Calculated properties

Task: estimate the HSE12s result for SrMgCu₂Cd₂ [P3̄m1].
Answer: density of states within about 0.2 eV of the Fermi level 0.372 states/eV per atom

Q: What does DFT-PBEsol give for Na₆OTe₂ [P3̄m1] (remark: doubtful)?
A: The hole mass (harmonic mean over directions) is 1.024 m_e.

Q: What does DFT (LDA) give for MgZrIrCu [F4̄3m] (remark: without LO-TO splitting)?
A: The highest zone-center phonon frequency is 305 cm-1.

Task: estimate the PET-OMat-S (machine-learned potential) result for Nb5Al [Cmmm].
Answer: bulk modulus 158 GPa

Q: What does DFT-PBEsol give for TiCu₄Al₃ [I4/mmm]?
A: The formation energy is -0.23 eV/atom.

Q: What does DFT-HSE06 give for Na4RaP2 [R-3m]?
A: The volume is 26.2 Å³/atom.

Q: What does HSEsol give for BiFeO₃ (bismuth ferrite) [Pm] (remark: not the ground state)?
A: The net magnetic moment is 1.00 μB/atom.
Experiment gives BiFeO3 (perovskite) a saturation moment per atom of 0.01 μB (in a saturating field, 5 K, weak ferromagnetism of canted antiferromagnet, epitaxial film, SQUID magnetometry).

Q: What does DFT-HSE06 give for LaCr₂Si₂C [P4/mmm]?
A: The volume is 14.2 Å³/atom.

Q: What does rVV10 give for HgP₂ [P6₃/mmc] (remark: without LO-TO splitting)?
A: The highest zone-center phonon frequency is 511 cm-1.

Q: What does DFT-PBEsol give for Ta₃In [P4/mmm] (under uniaxial strain of +1.6% in the [001] direction)?
A: The density of states within about 0.2 eV of the Fermi level is 0.540 states/eV per atom, the mean Fermi velocity is 3.778 10⁵ m/s, the Drude plasma energy (mean over directions) is 3.805 eV, the Drude plasma energy (in the basal plane) is 4.261 eV, the Drude plasma energy (along c) is 2.667 eV and the resistivity times mean free path, ρλ (mean over directions) is 16.95 10⁻¹⁶ Ω m².

Q: What does DFT (LDA) give for Ag₃AuO₂ [R3̄m]?
A: The theoretical band gap is 0.36 eV.

Task: estimate the r2SCAN+SOC result for Mg3TaN3 [Cmcm].
Answer: volume 13.1 Å³/atom